## (111)-oriented germanium in which every top surface atom carries one H atom, etch step (*Ge)SiHCl2 + H2O(g) → *GeH + SiHCl2(OH)(g) (H2O breaking the last Si-Ge back bond), 1.25 nm² slab model
HSE06-D3(BJ)//r²SCAN+rVV10 with a ωB97M-V cluster correction results
remark: r2SCAN+rVV10 missed its lab check on barriers
ΔE‡ relative to the adsorbed reactants: 1.43 eV
transition-state energy minus the sum of the isolated reactant energies: 1.26 eV
E_a,rev (from adsorbed products): 2.06 eV
maximum energy increase from any state to any later state along the reaction path, counting desorption: 1.43 eV

## transition state of the gas-phase ligand exchange PtH2(MeCp)(CH3) + AlH3 → PtH3(MeCp) + AlH2(CH3), step 2 of the 2-step singlet mechanism
ωB97X-D3(BJ) results
separation of the aluminum and carbon atoms between which the reaction forms a bond: 2.08 Å
MBO of the Al–C bond that forms in the reaction: 0.72

## α-alumina, Mg–Ga defect pair (Mg_Al–Ga_Al), charge +2, spin 3/2, about C1 symmetry, nucleus: Ga with 6 O at 1.87 to 2.08 Å, part of the defect, 4.92 Å from the atom with the most spin
HSE06 results
remark: the isotropic part lacks core polarization
⁶⁹Ga principal hyperfine coupling constant (smallest in magnitude): -2.67 MHz
middle principal value of A(⁶⁹Ga) by magnitude: -3.62 MHz
largest-magnitude principal value of the ⁶⁹Ga hyperfine tensor: -3.63 MHz

## reaction Ru(Me-amd)2(CO)2* → Ru(CH3NC(CH3)NCH2)(Me-amd)(CO)2* + H* on Ru(10-15) precovered with 5.9 Si per nm², 1.69 nm² cell, Me-amd: N,N'-dimethylacetamidinate
rev-vdW-DF2 results
remark: this method missed its lab check on clean surfaces' barriers; it binds differently on the clean surface
transition-state energy relative to that on the clean surface, both referenced to the gas phase: 3.17 eV